* cleavage of the Mo–O bond by aqueous F⁻ in the MoO2(OH)-OMoO2OH cluster model of MoO3, etchant at 1 mol/L, no additional explicit waters, path with prior binding of the new group to the metal: ωB97M-V/C-PCM//B3LYP-D4 (remark: this method missed its lab check; the vibrations don't confirm a saddle; includes the metal's uptake of water; the metal may hold too few waters; with so few waters the separated reactants lie too high, so the etchant seems too reactive; forms with a further bridge, which can be much lower, were left out) free energy of the second transition state (Mo–O bond breaking) relative to the isolated reactants at 25 °C -96.2 kJ mol⁻¹
* In–As oxidation by H2O2(aq) in InAs modeled as the In(OH)2(H2O)-AsH2 cluster, stepwise oxidation, etchant concentration 1 mol/L, no extra explicit H2O: DLPNO-CCSD(T)/CBS//B3LYP-D4 plus ωB97M-V/SMD solvation (remark: this method missed its lab check; in ωB97M-V/SMD it lies below a neighboring minimum, so is no barrier from that side; includes the metal's uptake of water; the metal may hold too few waters) ΔG(separated reactants → TS2) at 25 °C with 2 H transfers in TS2 -225.5 kJ mol⁻¹
* cleavage of the Si-O bond at Si(CH3)2-O by the HF2⁻ anion in water, low-κ organosilicate ring model Si(CH3)2O(SiH2O), extra explicit waters: 3, etchant: 1 M, mechanism: associative: ωB97M-V/SMD//B3LYP-D4 (remark: this method missed its lab check; no saddle was found, so a constrained structure stands in for it) free energy of the second transition state (Si–O bond breaking) relative to the isolated reactants at 25 °C 11.3 kJ mol⁻¹
* the aqueous cleavage of the Y-O bond of Y(OH)2(H2O)-OY(OH)2(H2O) (a cluster model of Y2O3) by H3PO4, 3 further explicit waters, etchant at 1 mol/L, a path on which the metal first binds the new group: r2SCAN-D4/SMD//B3LYP-D4 (remark: this method missed its lab check; in ωB97M-V/SMD it lies below a neighboring minimum, so is no barrier from that side; includes the metal's uptake of water; the metal may hold too few waters; forms with a further bridge, which can be much lower, were left out) ΔG(separated reactants → TS2) for Y–O bond formation with transfer of H at 25 °C -149.2 kJ mol⁻¹, TS3 free energy vs. free reactants (Y-O bond rupture, 25 °C) -144.1 kJ mol⁻¹
* hydrolysis of Si(OH)3–N(CH3)SiH3 (a cluster mimicking SiCN) at the Si–N bond promoted by H3PO4(aq), extra explicit waters: 3, etchant: 1 M, mechanism: associative: ωB97M-V/SMD//B3LYP-D4 (remark: this method missed its lab check; in ωB97M-V/SMD it lies below a neighboring minimum, so is no barrier from that side) relative free energy of the second transition structure (H transfer) at 25 °C, with the sum of the isolated reactants set to zero 12.9 kJ mol⁻¹, TS3 free energy vs. free reactants (Si-N bond rupture, 25 °C) 18.1 kJ mol⁻¹
* the aqueous oxidation of the Ge-Si bond of Ge(OH)F2-SiH3 (a cluster model of SiGe) by H2O2, 3 further explicit waters, etchant at 1 mol/L, multistep oxidation: PBE0-D3(BJ)/SMD//B3LYP-D4 (remark: this method missed its lab check; in ωB97M-V/SMD it lies below a neighboring minimum, so is no barrier from that side) relative free energy of the second transition structure (H transfer) at 25 °C, with the sum of the isolated reactants set to zero -24.0 kJ mol⁻¹
* HF2⁻-mediated Si–Si scission of SiH3-SiH3 (a cluster representing silicon) in aqueous medium, extra explicit waters: 4, etchant: 1 M, mechanism: associative: LC-ωPBE-D3(BJ)/SMD//B3LYP-D4 (remark: this method missed its lab check; no saddle was found, so a constrained structure stands in for it) ΔG(TS2, Si–Si cleavage) vs. separated reactants at 25 °C 109.0 kJ mol⁻¹
* reaction of H3PO4 with Si(OH)3–OSiH3 (model compound for SiO2) that cleaves the Si–O linkage in aqueous solution, extra explicit waters: 6, etchant: 1 M, mechanism: associative: PBE0-D3(BJ)/SMD//B3LYP-D4 (remark: this method missed its lab check; in ωB97M-V/SMD it lies below a neighboring minimum, so is no barrier from that side) relative free energy of the second transition structure (H transfer) at 25 °C, with the sum of the isolated reactants set to zero 59.4 kJ mol⁻¹